Calculated properties

At the DFT-PBEsol level, the band of the symmetric Si-H stretch of SiH3 bonded to Ge (one mode per cell) at the reacting site after the step SiH3CH3(g) → SiH3* + CH3* (at the two atoms of one dimer (bare Ge and bare Ge)) on otherwise hydrogen-saturated 2×1 silicon (001) surface (2.4 nm² supercell) (remark: not checked against measurements; the product may have lower forms) shows an infrared intensity (per cell, field normal to the surface) of 24 km/mol.
According to r²SCAN+rVV10, the band of the torsion of OH bonded to Si (one mode per cell) at the reacting site after the step O-H* + Si(nPr)(OMe)3 → O-Si(nPr)(OMe)2* + MeOH on amorphous SiO2 with 4.1 OH per nm² (1.5 nm² cell) (remark: not checked against measurements; one small patch, and a learned potential made the glass; the product may have lower forms; less sure, as it couples to atoms that were held) has an infrared intensity (per cell, field normal to the surface) of 0.0 km/mol.
According to DFT-PBEsol, the band of the Si-H stretch of SiH bonded to two Ge (one mode per cell) at the reacting site after the step Cl* + H* → HCl(g) (with both atoms from the first of two neighbouring top atoms that aren't dimerised (SiH-Cl and SiH-H); each site atom also has an outer H) on otherwise H-covered Ge(001)-2×1, with its top layer of Si (2.6 nm² supercell) (remark: not checked against measurements; the product may have lower forms) has an infrared intensity (per cell, field normal to the surface) of 14 km/mol.
At the r²SCAN+rVV10 level, the band of the rock of CH3 bonded to Si (mixed with the antisymmetric Si-C stretch of CH3 bonded to Si; the 2nd highest in wavenumber of 3 such; 2 modes per cell) at the reacting site after the step N-H* + SiMe2(NMe2)2 → N-SiMe2(NMe2)* + HNMe2 on β-Si3N4(0001) with 6.0 NH2 and 6.0 NH per nm² (1.5 nm² cell) (remark: not checked against measurements; the product may have lower forms) shows an infrared intensity (per cell, field normal to the surface) of 9.3 km/mol.